{"compound": "Ga4AlBN4BiSb", "space_group": "Cm", "method": "hybrid DFT (HSE06)", "remark": "doubtful: it includes the strain energy of another functional's geometry", "excess enthalpy over a mechanical mixture of Cm Ga4AlBN4Sb2 and Cm Ga4AlBN4Bi2 [meV/atom]": 32.26}